DFT results

Calculations on a (010)-oriented CrRu2 surface (space group Pnma) (8.0 Å film) with GGA-PBEsol yield a work function Φ of 4.96 eV.
With GGA-PBEsol, we obtain for a cerium substitutional on barium in cubic perovskite BaMoO3 (space group Pm-3m) (12.5% Ce) an a of 4.006 Å, an average distance from the dopant site to its 12 nearest neighbors of 2.758 Å and a change in average atomic volume of -0.750 %.
With r²SCAN, we obtain for an iron substitutional on germanium (site 1 of 2) in YGe2NbO8 (space group I-4m2) (1 in 6) an a of 6.792 Å, a lattice parameter c of 6.228 Å, an average distance from the dopant site to its 4 nearest neighbors of 1.786 Å and a change in average atomic volume of 0.325 %.
Calculations on a copper substitutional on zinc (8-fold site) in Ca5Zn3 (space group Fmmm) (1 in 12) with GGA-PBEsol yield a substitutional energy of 0.45 eV.
Calculations on a (110)-oriented Ca2Cr3O8 surface (space group C2/m) (10.2 Å film) with GGA-PBEsol yield an average distance from each atom to its closest neighbor of 1.879 Å, a film thickness (nucleus to nucleus) of 9.060 Å and a shortest interatomic distance of 1.653 Å.
With optB88-vdW, we obtain for WC-type TaN a mean density of states in a window of roughly ±0.2 eV centred on E_F of 0.031 states/eV per atom.
With LDA, we obtain for a (11-20)-oriented Sc2SbS surface (space group R3m) (3.7 Å film) (remark: doubtful: it includes the strain energy of another functional's geometry) a surface formation energy of 0.97 J/m2.
Calculations on SrAgZnSi2 (space group I-4m2) with r2SCAN+D3(BJ) yield a computed E_g of 0.00 eV.
With r²SCAN, we obtain for a thin (110)-oriented layer of ScNi (about 9 Å thick, with Pd for the outermost Ni) a mean density of states in a window of roughly ±0.2 eV centred on E_F of 0.624 states/eV per atom.
Calculations on Ba substituting for Ca in CaHfPd6 (space group P4/mmm) (1 in 4) with GGA-PBEsol yield a substitutional energy of 0.99 eV.
With GGA-PBEsol, we obtain for neutral carbon at an interstitial site in HfPt2Ag (space group P4/mmm) (32-atom cell, from the pure elements) a defect formation energy of 2.31 eV.
Calculations on a neutral Al interstitial in YGa6AlN8 (space group P-42m) (32-atom cell) with GGA-PBEsol (remark: doubtful: two programs disagree under PBEsol) yield a net spin magnetization integrated over the cell of 0.968 μ_B.